Simulation summary

Nb-doped cubic SrTiO3 (Pm-3m) with 12.5% of the Ti sites substituted (2.1×10²¹ cm⁻³), neutral dopants in a periodic supercell, undoped r2SCAN lattice parameters; r2SCAN (remark: the same calculation in HSE06 missed its lab check; forms that distort the whole host were lower); change in optical m* on switching on spin-orbit coupling for the pristine host in the rigid-band approximation (RBA) at the same n-type carrier density: 0.0 %
Si-site-doped SiGe (F-43m) with 7.3×10²⁰ Mg atoms per cm³ (3.12% of that sublattice), ordered alloy, periodic dopants in charge state q = 0, undoped lattice parameters from r2SCAN; r2SCAN (remark: the same calculation in HSE06 missed its lab check); change in conductivity effective mass on including SOC (pristine host, rigid-band model, same hole density): 5 %
AlP (F-43m) with Si on 1.56% of the Al sites (3.8×10²⁰ cm⁻³), periodic array of neutral dopants, at the undoped r2SCAN lattice; r2SCAN (remark: the same calculation in HSE06 missed its lab check); change in optical m* on switching on spin-orbit coupling for the pristine host in the rigid-band approximation (RBA) at the same n-type carrier density: 0.0 %
Al-site-doped AlAs (F-43m) with 3.4×10²⁰ Si atoms per cm³ (1.56% of that sublattice), neutral dopants in a periodic supercell, undoped r2SCAN lattice parameters; r2SCAN (remark: the same calculation in HSE06 missed its lab check); change in optical m* on switching on spin-orbit coupling for the pristine host in the rigid-band approximation (RBA) at the same n-type carrier density: 0.0 %
InN in the P63mc structure containing 8.9×10²⁰ oxygen impurities per cubic centimeter on 2.78% of the nitrogen lattice positions, neutral dopants in a periodic supercell, undoped r2SCAN lattice parameters; r2SCAN (remark: the same calculation in HSE06 missed its lab check); change in optical m* on switching on spin-orbit coupling for the pristine host in the rigid-band approximation (RBA) at the same n-type carrier density: 0.0 %
BAs (F-43m) with C on 6.25% of the As sites (2.3×10²¹ cm⁻³), periodic array of neutral dopants, at the undoped r2SCAN lattice; r2SCAN (remark: the same calculation in HSE06 missed its lab check); change in conductivity effective mass on including SOC (pristine host, rigid-band model, same hole density): 6 %
MgZnO2 (Pmc21) with Al on 6.25% of the Zn sites (1.3×10²¹ cm⁻³), ordered alloy, periodic array of neutral dopants, at the undoped r2SCAN lattice; r2SCAN (remark: the same calculation in HSE06 missed its lab check); change in optical m* on switching on spin-orbit coupling for the pristine host in the rigid-band approximation (RBA) at the same n-type carrier density: 0.0 %
P-4m2 GaAlAs2 with 6.8×10²⁰ Zn atoms/cm³ occupying 6.25% of the Ga positions, ordered alloy, periodic dopants in charge state q = 0, undoped lattice parameters from r2SCAN; r2SCAN (remark: the same calculation in HSE06 missed its lab check); change in conductivity effective mass on including SOC (pristine host, rigid-band model, same hole density): 23 %